DFT results

r²SCAN+rVV10 run on GaN(10-10) surface with one OH on every surface Ga atom and one H on every surface N atom, etch step *Ga + *NH + HCl(g) + H2O(g) → *Ga-Cl + *NH-H + H2O(g) (HCl splitting its H-Cl bond over Ga and NH, with H2O as the proton's relay), 0.99 nm² surface cell finished: Ga-Cl distance at the transition state (a bond that the reaction forms) = 2.70 Å, O-H distance at the transition state (a bond that the reaction forms) = 0.98 Å, N-H distance at the transition state (a bond that the reaction forms) = 1.11 Å, chlorine–hydrogen separation in the transition state for the bond that breaks = 2.31 angstrom, oxygen–hydrogen separation in the transition state for the bond that breaks = 1.55 angstrom
r²SCAN+rVV10 run on fluorinated β-Ga2O3(010), with 2.9 terminal F and 8.7 bridging F per nm², etch step *GaF2 + HCl(g) → *GaF2-Cl + H (on 1 F) (HCl splitting its H-Cl bond), at a site with one Ga that starts bonded to F at 1.75, F at 1.99, O at 1.87, O at 1.87 and O at 2.05 Å, 1.37 nm² cell (remark: the path only exchanges a proton, and ends with the molecule whole; the surface is metastable, as it has a lower form) finished: Ga-Cl distance at the transition state (a bond that the reaction forms) = 2.43 Å, chlorine–hydrogen separation in the transition state for the bond that breaks = 1.47 angstrom, lower bound on the magnitude of the TS imaginary frequency = 417 cm-1